Calculated properties

| compound | symmetry | functional | result |
|---|---|---|---|
| Mg5VO6 | #12 | r²SCAN+U | d_NN(Mg–O) 2.07 Å; d_NN(V–O) 2.15 Å |
| HfZr2Ir2CuAl3 | Amm2 | r²SCAN | C11 196 GPa; C12 142 GPa; C13 139 GPa; C22 260 GPa; C23 98.4 GPa; C33 264 GPa |
| Y2MgInC | #123 | r²SCAN | CIELAB lightness L* 70; colour parameter a* 1; b* (CIELAB color) -2; C* (CIELAB color) 2 |
| SnBiAs2 | #160 | r²SCAN+rVV10 | mean Bader charge on tin atoms 0.65 e; mean Bader charge on bismuth atoms 0.55 e; mean Bader charge on arsenic atoms -0.60 e |
| Zr10IrSb5 | #97 | r²SCAN | mean atoms-in-molecules (AIM) basin volume for Zr 17.3 Å³; mean atoms-in-molecules (AIM) basin volume for Ir 27.0 Å³; mean atoms-in-molecules (AIM) basin volume for Sb 29.6 Å³ |
| ordered Sr0.5Ca0.5Ge2 | #216 | r²SCAN | closest Ge–Ge contact distance 2.66 Å; d_NN(Ca–Ge) 3.39 Å; d_NN(Sr–Ge) 3.44 Å |
| Hf2MnAl3 | #194 | r²SCAN | C11 256 GPa; C12 46.4 GPa; C13 59.0 GPa; C33 248 GPa; C44 100 GPa |
| NiSe | #160 | r²SCAN | mean Bader charge on nickel atoms 0.44 e; mean Bader charge on selenium atoms -0.44 e |